Calculated properties

Compound  Space group  Functional  Calculated band gap E_g [eV]
monoclinic SrAg2GaF8  P2/m, no. 10  hybrid DFT (HSE06)  0.8
orthorhombic BiGaSe3  Ama2, no. 40  GW (G0W0 from r²SCAN)  2.2
tetragonal LiAuGa2S4  I-4, no. 82  hybrid DFT (HSE06)  2.5
Sc5ZrCo6  Cmmm  DFT (r2SCAN)  0.0
tetragonal ordered Mg2Sn0.5Si0.5  P4/mmm, no. 123  hybrid DFT (HSE06)  0.3
tetragonal MnPtHfO6  P42nm, no. 102  hybrid DFT (HSE06)  2.1
monoclinic BaLaF5  C2/c, no. 15  DFT (r2SCAN)  7.5
Tl5CoCl8  I-4m2  hybrid DFT (HSE06)  1.2
monoclinic BiCdO2Cl  P21/m, no. 11  hybrid DFT (HSE06)  4.2
hexagonal SrCaGe  P-62m, no. 189  hybrid DFT (HSE06)  0.2
rhombohedral Tl2CaPbO6  R3, no. 146  DFT (r2SCAN)  0.6
HgPtBr5  C2/c  r²SCAN+rVV10  0.0
orthorhombic CuPtSbS2  Cmc21, no. 36  DFT (r2SCAN)  0.0
tetragonal Pd8Pt  I4/mmm, no. 139  hybrid DFT (HSE06)  0.0
Rb2Hg2Te2Se  C2/m  hybrid DFT (HSE06)  1.1
monoclinic V2Ru3Ir3  Pm, no. 6  DFT (r2SCAN)  0.0